{"formula": "a-SiO2 (1.4 free OH nm⁻²)", "case": "etch step (*O)SiF3 + HCl(g) → *OH + SiClF3(g) (HCl breaking the last Si-O back bond; once the site has reacted with 2 HF), at the Si atom initially coordinated to three F at 1.56, 1.57 and 1.58 Å and one O at 1.59 Å, breaking the 1.59 Å bond, 1.45 nm² supercell", "xc": "r2SCAN+rVV10", "remark": "not checked against measurements; one patch of a glass that a learned potential made; one site of one small amorphous model; the surface is metastable, as it has a lower form", "adsorption energy before reaction (negative if bound) [eV]": -0.27, "reaction energy (from the separated reactants to the separated products) [eV]": 0.55, "reaction energy (from the separated reactants to the separated products, at the best site found) [eV]": 0.44, "reaction energy (from the separated reactants to the adsorbed products, before desorption) [eV]": 0.10, "desorption energy of the gaseous product [eV]": 0.45}
{"formula": "(010)-oriented β-Ga2O3 with a hydroxylated surface, 5.8 terminal and 5.8 bridge-bonded OH per nm²", "case": "reaction O-GaCl2* + H2O → O-GaCl(OH)* + HCl (co-reactant's ligand exchange; following O-H* + GaCl3 → O-GaCl2* + HCl; the grafted Ga is bonded to one O and two OH of the surface), 1.37 nm² surface cell", "xc": "r2SCAN+rVV10", "remark": "not checked against measurements", "adsorption energy before reaction (negative if bound) [eV]": -0.95, "reaction energy (from the separated reactants to the separated products) [eV]": 0.20, "reaction energy (from the separated reactants to the adsorbed products, before desorption) [eV]": -0.23, "desorption energy of the gaseous product [eV]": 0.42}
{"formula": "adsorbate-free InAs(110)", "case": "etch step *InF + F2(g) → *InF-F + F (on 1 As), where F is shared with In (F2 splitting its F-F bond; once the site has reacted with 1 F2), 1.57 nm² surface cell", "xc": "RPBE//r2SCAN+rVV10", "remark": "not checked against measurements", "adsorption energy before reaction (negative if bound) [eV]": -0.01, "reaction energy (from the separated reactants to the product) [eV]": -4.91}
{"formula": "Si(111), with one OH on each top Si atom", "case": "etch step (*Si)3Si(OH) + HCl(g) → (*Si)3SiCl + H2O(g) (HCl replacing OH), 1.15 nm² cell", "xc": "r2SCAN+rVV10", "remark": "not checked against measurements; a proton is already shared or passed in the adsorbed state", "adsorption energy before reaction (negative if bound) [eV]": -0.58}
{"formula": "H-covered Ge(001)-2×1", "case": "reaction Ga(CH3)3(g) + H* → Ga(CH3)2* + CH4(g) (exchange with a surface group; the two bonds swap partners) at a surface Ge atom, 2.56 nm² cell", "xc": "rev-vdW-DF2//r2SCAN+rVV10", "remark": "not checked against measurements", "adsorption energy before reaction (negative if bound) [eV]": -0.41, "reaction energy (from the separated reactants to the separated products) [eV]": -1.16, "reaction energy (from the separated reactants to the adsorbed products, before desorption) [eV]": -1.29, "desorption energy of the gaseous product [eV]": 0.13}
{"formula": "hydroxylated α-Al2O3(0001) with 15.3 bridging OH per nm²", "case": "reaction O-H* + Si(NMe2)4 → O-Si(NMe2)3* + HNMe2 (first ligand exchange), 1.37 nm² supercell", "xc": "RPBE//r2SCAN+rVV10", "remark": "not checked against measurements", "adsorption energy before reaction (negative if bound) [eV]": 0.64, "reaction energy (from the separated reactants to the separated products) [eV]": 1.09, "reaction energy (from the separated reactants to the separated products, at the best site found) [eV]": 0.97, "reaction energy (from the separated reactants to the adsorbed products, before desorption) [eV]": 1.35, "desorption energy of the gaseous product [eV]": -0.27}
{"formula": "otherwise H-terminated 3C-SiC(001)-(2×1) surface", "case": "reaction C2H2(g) → C2H2* (addition to dangling bonds; one C atom bonds to the bare site) at a bare Si atom, co-adsorbed H on an adjacent Si, slab supercell with 1.52 nm² surface area per side", "xc": "r2SCAN+rVV10", "remark": "not checked against measurements", "adsorption energy before reaction (negative if bound) [eV]": -0.17, "reaction energy (from the separated reactants to the product) [eV]": -1.13}
{"formula": "(-111) surface of monoclinic HfO2, hydroxylated with 2.3 terminal and 2.3 bridging OH per nm²", "case": "reaction O-H* + NbF5 → O-NbF4* + HF (first ligand exchange), 1.31 nm² supercell", "xc": "r2SCAN+rVV10", "remark": "not checked against measurements; other bonds change too", "adsorption energy before reaction (negative if bound) [eV]": -3.67}
{"formula": "amorphous Si2N2O with 1.7 × 10¹⁴ NH2/cm², 3.4 × 10¹⁴ OH/cm² and 3.4 × 10¹⁴ NH/cm²", "case": "etch step (*NH)2(*O)Si(OH) + HF(g) → (*NH)2SiF(OH) + *OH (HF breaking the Si-O back bond), site: Si, initial bonds: O 1.62 Å, O 1.66 Å, N 1.70 Å, N 1.73 Å, bond broken: 1.66 Å, cell area: 1.18 nm²", "xc": "r2SCAN+rVV10", "remark": "not checked against measurements; one patch of a glass that a learned potential made; one site of one small amorphous model; the surface is metastable, as it has a lower form", "adsorption energy before reaction (negative if bound) [eV]": -0.93}
{"formula": "amorphous Si3N4 with NH2 and NH surface densities of 4.3 and 4.3 nm⁻²", "case": "etch step (*N)2Si(OH)2 + H2O(g) → (*N)Si(OH)3 + *NH (H2O breaking the Si-N back bond; once the site has reacted with 1 H2O), site: Si, initial bonds: O 1.65 Å, O 1.66 Å, N 1.74 Å, N 1.74 Å, bond broken: 1.74 Å, cell area: 1.16 nm²", "xc": "rev-vdW-DF2//r2SCAN+rVV10", "remark": "not checked against measurements; one patch of a glass that a learned potential made; one site of one small amorphous model; the surface is metastable, as it has a lower form", "adsorption energy before reaction (negative if bound) [eV]": -0.70, "reaction energy (from the separated reactants to the product, at the best site found) [eV]": -1.32}
{"formula": "Si(001)-2×1 with H termination", "case": "reaction CH3(g) + H* → CH4(g) (abstraction by a radical) at a surface Ge atom next to Si, 2.36 nm² supercell", "xc": "HSE06-D3(BJ)//r2SCAN+rVV10 with a CCSD(T) cluster correction", "remark": "not checked against measurements", "adsorption energy before reaction (negative if bound) [eV]": -0.14, "reaction energy (from the separated reactants to the separated products) [eV]": -1.49, "reaction energy (from the separated reactants to the adsorbed products, before desorption) [eV]": -1.64, "desorption energy of the gaseous product [eV]": 0.15}
{"formula": "hydroxylated anatase TiO2(001), with 4.7 terminal OH per nm²", "case": "reaction O-Ti(OtBu)3* + H2O → O-Ti(OH)(OtBu)2* + tBuOH (co-reactant's ligand exchange; following O-H* + Ti(OtBu)4 → O-Ti(OtBu)3* + tBuOH; the grafted Ti is bonded to one O and one OH of the surface), 1.28 nm² cell", "xc": "RPBE//r2SCAN+rVV10", "remark": "not checked against measurements", "adsorption energy before reaction (negative if bound) [eV]": -0.45, "reaction energy (from the separated reactants to the separated products) [eV]": -0.34, "reaction energy (from the separated reactants to the separated products, at the best site found) [eV]": -0.05, "reaction energy (from the separated reactants to the adsorbed products, before desorption) [eV]": 0.33, "desorption energy of the gaseous product [eV]": -0.68}
{"formula": "otherwise bare InSb(110)", "case": "reaction H2(g) + CH3* → H* + CH4(g) (exchange with a surface group; the molecule's H atom bonds to the surface group's C atom, and the rest of the molecule stays on the surface) at a surface In atom, co-adsorbed H on an adjacent Sb, slab supercell with 1.80 nm² surface area per side", "xc": "r2SCAN+rVV10", "remark": "not checked against measurements", "adsorption energy before reaction (negative if bound) [eV]": -0.08, "reaction energy (from the separated reactants to the separated products) [eV]": -0.15, "reaction energy (from the separated reactants to the adsorbed products, before desorption) [eV]": -0.36, "desorption energy of the gaseous product [eV]": 0.21}
{"formula": "clean (111) surface of Ag", "case": "reaction H2O → OH* + H* (dissociative adsorption), 1.15 nm² surface cell", "xc": "r2SCAN+rVV10", "remark": "not checked against measurements", "adsorption energy before reaction (negative if bound) [eV]": -0.35, "reaction energy (from the separated reactants to the product) [eV]": 0.82, "reaction energy (from the separated reactants to the product, at the best site found) [eV]": 0.35}
{"formula": "NH2/H-terminated GaN(10-10) (one NH2 per surface Ga, one H per surface N)", "case": "reaction N-Ga(NMe2)2* + NH3 → N-Ga(NH2)(NMe2)* + HNMe2 (co-reactant's ligand exchange; following N-H* + Ga(NMe2)3 → N-Ga(NMe2)2* + HNMe2; the grafted Ga is bonded to one NH and one NH2 of the surface), 0.99 nm² supercell", "xc": "HSE06-D3(BJ)//r2SCAN+rVV10", "remark": "not checked against measurements", "adsorption energy before reaction (negative if bound) [eV]": -0.65, "reaction energy (from the separated reactants to the separated products) [eV]": 0.81, "reaction energy (from the separated reactants to the separated products, at the best site found) [eV]": -0.04, "reaction energy (from the separated reactants to the adsorbed products, before desorption) [eV]": -0.16, "desorption energy of the gaseous product [eV]": 0.97}
{"formula": "(2×1) phase of H-covered Ge(001)", "case": "reaction Cl(g) + H* → HCl(g) (abstraction by a radical) at a surface Ge atom, 2.56 nm² surface cell", "xc": "HSE06-D3(BJ)//r2SCAN+rVV10 with a ωB97M-V cluster correction", "remark": "not checked against measurements; an electron probably moves on adsorption; other bonds change too; the surface has already gained unpaired spins", "adsorption energy before reaction (negative if bound) [eV]": -1.76}